DFT results

formula  case  functional  remark  result
amorphous Si3N4 with 4.3 NH2 and 4.3 NH per nm²  etch step (*N)2(*NH)Si(NH2) + HF(g) + NH3(g) → (*N)(*NH)SiF(NH2) + *NH + NH3(g) (HF breaking the Si-N back bond (to *N), with NH3 as the proton's relay), at the Si that starts bonded to N at 1.71, N at 1.71, N at 1.81 and N at 1.85 Å, whose 1.81 Å bond breaks, 1.16 nm² cell  rev-vdW-DF2//r2SCAN+rVV10  r2SCAN+rVV10 missed its lab check on barriers; a lower path may exist; its edge-sharing tetrahedra may be unusually reactive; one patch of a glass that a learned potential made; one site of one small amorphous model; the surface is metastable, as it has a lower form  ΔETS vs. isolated reactants 0.46 eV; backward barrier from the surface-bound products 0.72 eV
amorphous WO3  reaction W-O + NH3 → W-NH2 + H-O of one molecule with one W-O bond, mean over 3 typical bonds  rev-vdW-DF2 on r2SCAN+rVV10 geometries  barely checked against measurements; a learned potential made the glass; its cells are open ones, with large voids; probably about 0.2 eV too low, to judge by coupled cluster on molecules; the search is unsure in glasses with a metal; at some sites the attacked bond doesn't fully break  energy of the activated complex relative to the free gas and the bare glass 0.73 eV
amorphous GeSe  reaction Ge-Se + HF → Ge-F + H-Se of one molecule with one Ge-Se bond, at one 2.37 Å bond picked as typical, with the attacked Ge bonded to 2 Se and 2 Ge, and the leaving Se to 2 Ge at an angle of 107° to the bond  PBE0-D3(BJ) on r2SCAN+rVV10 geometries  barely checked against measurements; a learned potential made the glass; probably about 0.2 eV too low, to judge by coupled cluster on molecules  energy of the activated complex relative to the free gas and the bare glass 1.18 eV
amorphous SiOCN (hydrogen content 11 at.%, cell composition Si₄₀O₄₀N₁₈C₁₀H₁₄)  reaction Si-C + CH3OH → Si-OCH3 + H-C of one molecule with one Si-C bond, attack on one representative Si center with 2 O, 1 N and 1 C neighbors, breaking its 1.86 Å bond to C with 2 H and 2 Si neighbors at 109°, 110° and 112° to that bond  rev-vdW-DF2 on r2SCAN+rVV10 geometries  barely checked against measurements; the glass is a bond-switching model; probably about 0.2 eV too low, to judge by coupled cluster on molecules  energy of the activated complex relative to the free gas and the bare glass 2.26 eV; activation energy Ea from the lowest-energy pre-reaction state at the bond 3.06 eV